Simulation summary

r²SCAN+rVV10 gives an unsupported 8-cation-layer (101) slab cleaved from ferroelectric o-HfO2 (Pca21) (polar axis c, with 3 × (O added as a peroxide) on each face per 36 Å² cell) (remark: not checked against measurements; it may have no barrier to the lower form; only metastable) a (d_7,8 − d_bulk)/d_bulk for cation planes numbered from the +P face of -2.3 %.
r²SCAN+rVV10 gives an unsupported 8-cation-layer (011) slab cleaved from ferroelectric o-Hf0.5Zr0.5O2 (Pca21) (polar axis c, Hf and Zr in alternate planes, with 3 × (O replaced by 2 F) on each face per 37 Å² cell) (remark: not checked against measurements) a (d_7,8 − d_bulk)/d_bulk for cation planes numbered from the +P face of 4.9 %.
r²SCAN+rVV10 predicts that an unsupported 8-cation-layer (011) slab cleaved from ferroelectric o-ZrO2 (Pca21) (polar axis c, in-plane lattice relaxed, with areas as cut, with 1 × (OH⁻ added on the positive face and H⁺ added on the negative face) per 38 Å² cell) (remark: not checked against measurements) has a (d_7,8 − d_bulk)/d_bulk for cation planes numbered from the +P face of -8.7 %.